3C-silicon carbide, carbon-site hafnium, q = +2, Hf displaced from the lattice site on relaxation, similar to a vacancy–interstitial complex, without phonon–carrier scattering
functional: r2SCAN + T-matrix and Boltzmann transport
remark: this method missed its lab check on dopants that give free carriers; the defect's scattering is probably a little low; may not be converged in the phonon mesh
lattice thermal conductivity at 300 K (1e17 defects/cm³): 497 W/(m K)
lattice thermal conductivity at 300 K (1e18 defects/cm³): 450 W/(m K)
lattice thermal conductivity at 300 K (1e19 defects/cm³): 303 W/(m K)
lattice thermal conductivity at 300 K (1e20 defects/cm³): 118 W/(m K)